Simulation summary

B2GP-PLYP-D3(BJ)//ωB97X-D3(BJ) gives the SiCl2I + Cl⁺ + 2e⁻ channel in the electron ionization of gas-phase SiCl3I (remark: not checked against measurements) a 0 K thermochemical threshold energy of 17.34 eV.
r²SCAN-D4//ωB97X-D3(BJ) gives the ZrF(NH2) + F⁺ + 2e⁻ channel in the electron ionization of gas-phase ZrF2(NH2) (remark: not checked against measurements; a ground state's spin is unsure) a 0 K thermochemical threshold energy of 24.53 eV.
CCSD(T)//ωB97X-D3(BJ) predicts that the gas-phase dissociative electron attachment e⁻ + WS3 → WS2 + S⁻ (remark: not checked against measurements; some of this molecule's thresholds have a large triples correction; a ground state's spin is unsure) has a 0 K thermochemical threshold energy of 2.79 eV.
B2GP-PLYP-D3(BJ)//ωB97X-D3(BJ) gives dissociative electron attachment to gas-phase CuH producing Cu⁻ and H (remark: not checked against measurements) a 0 K thermochemical threshold energy of 1.53 eV.